We ran TASK on interstitial O near the interface of SiO2 on Si(110) (5.7 Å into the amorphous SiO2 from interface 2, bonded to 1 H + 1 O at charge 0, bonded to 1 H + 1 Si at charge -2) (remark: one site in one model; one charge is only metastable; the defect moves or rebonds away from this site; not converged with the cell's size; the same calculation in HSE06 missed its lab check) and found that its thermodynamic transition level ε(-1/-2) relative to the Si valence band maximum is -0.49 eV.